Computed values

Mg2CdTe3 in Cc, #9 by strained cells' stresses (r2SCAN+rVV10) -> longitudinal elastic constant supplied to AMSET 57 GPa
Ag2CdO4 in I41/amd, #141 by r2SCAN -> crystallographic density Dx 6.47 g/cm³, energy relative to competing phases 117 meV/atom, atomisation energy per atom 2.95 eV per atom
GdIr2Si2(111) surface in P4/nmm, #129 by r2SCAN+rVV10 -> surface energy 2.11 J m⁻²
Ruddlesden-Popper Sr2FeO4 by r2SCAN -> mean atomic volume 13.0 Å³ per atom
silver plumbite in C2/c, #15 by r2SCAN -> net spin moment 0.00 μB/atom
ZrV2O4 in Cmmm by r2SCAN+U -> calculated smallest valence-to-conduction band separation at the same k-point 1.78 eV
Ba3ZrF10(221) surface in Cmcm, #63 by r2SCAN -> surface energy 0.43 J m⁻²
NaNi3O6(001) surface in C2/m, #12 by r2SCAN -> ionisation energy 3.19 eV